Computed values

Ta₂VW₃ (space group Cmmm) by r2SCAN -> electronic density of states near the Fermi level (within about 0.2 eV) 0.744 states/eV per atom
FeB-type TiSi (space group Pnma), +2.25% biaxial strain in the (001) plane, other dimensions held by optB88-vdW -> electronic density of states near the Fermi level (within about 0.2 eV) 0.335 states/eV per atom